Calculations on VZrCN (#166) with HSE yield a mean density of states in a window of roughly ±0.4 eV centred on EF of 0.343 states/eV per atom.
With PET-OMat-S (machine-learned potential), we obtain for Cu2Co2TiSnSe8 (C2/m) a mean atomic volume of 20.4 Å³/atom.
Calculations on the point defect V_Si[0] in Ti₃FeAl₃Si₂ (#157) (vs. pure elements, 27 atoms/cell) with r²SCAN yield a ΔEf of 2.28 eV.
With HSE, we obtain for the point defect Bᵢ[0] in La₂Pd₄GaAs₃ (#115) (vs. pure elements, 30 atoms/cell) (remark: doubtful: it includes the strain energy of another functional's geometry) a ΔEf of 2.42 eV.